- Sn3Mg3Se5Te (space group P3m1): DFT (LDA) (remark: doubtful: it includes the strain energy of another functional's geometry) ΔEf -0.58 eV/atom
- V2Co3 (space group I4/mmm): MS-B86bl DOS within ~0.2 eV of EF 0.791 states/eV per atom, spin polarization P close to the Fermi level -2.17 %, highest spin moment of any atom 1.409 Bohr magnetons